DFT results

| Crystal | Functional | Remark | E<sub>th</sub> (thermochemical, 0 K) [eV] |
|---|---|---|---|
| process NS(g) + e⁻ → N(g) + S⁺(g) + 2e⁻ | PBE0-D3(BJ)//ωB97X-D3(BJ) | not checked against measurements | 15.20 |
| gas-phase electron-impact dissociative ionization RuO<sub>2</sub>F<sub>2</sub> + e⁻ → O⁺ + RuOF<sub>2</sub> + 2e⁻ | r2SCAN-D4//ωB97X-D3(BJ) | not checked against measurements | 17.87 |